crystal	symmetry	system	functional	remark	result
Ti3TaIn2	P4/mmm	10 GPa	DFT (PBEsol)	-	volume 16.8 Å³ per atom
Cd6SSe2Te3	P3m1	-	DFT (r2SCAN)	-	hole mass (harmonic mean over directions) 0.288 m_e
Sb3Se2	R-3m	-	hybrid DFT (HSE06)	-	lowest optical phonon at the zone centre (negative if imaginary) 33.09 cm⁻¹
Hf2VS3Te3	P3m1	in the Hf2NbS3Te3 lattice	r²SCAN+rVV10	without LO-TO splitting	highest zone-center phonon frequency 317 cm⁻¹
AlInSi2S6	Cm	+1.2% [100] uniaxial strain	HSE06+D3(BJ)	-	calculated band gap 1.84 eV
Ti2Ag	I4/mmm	-	DFT-LDA	-	density of states within about 0.2 eV of the Fermi level 0.747 states/eV per atom; mean Fermi velocity 3.217 10⁵ m/s
Cs4TlI4Cl	I4	-	DFT (r2SCAN)	doubtful	hole mass (harmonic mean over directions) 5.015 m_e
KIrS2	P-3m1	-	TM	-	hole mass (harmonic mean over directions) 0.963 m_e
MoPdNi2Ge2	P4mm	-1.5% [001] uniaxial strain	DFT (r2SCAN)	-	volume 13.5 Å³ per atom
Ti2AlCu	P4/mmm	-	MACE-MPA-0 (machine-learned potential)	without LO-TO splitting	highest zone-center phonon frequency 318 cm⁻¹
BaRhSiGe2	Fmm2	-	MACE-MPA-0 (machine-learned potential)	-	highest zone-centre vibration of the computed cell 260.2 cm⁻¹; energy of mixing from BaRhGe3 and BaRhSi3 in the I4mm structure 21.54 meV/atom
CuGaSeTe	I212121	-	PET-OMat-S+D3(BJ) (machine-learned potential)	-	volume 24.3 Å³ per atom
Zr5W	C2/m	-	HISS	-	volume 22.3 Å³ per atom
MgZn6O7	R3m	-	r²SCANh	-	calculated smallest direct gap 2.230 eV
Ga5N2Sb3	Imm2	-	hybrid DFT (HSE06)	-	density of states within about 0.2 eV of the Fermi level 0.183 states/eV per atom
CdTa2O6	C2/m	-	DFT (PBEsol)	-	volume 13.3 Å³ per atom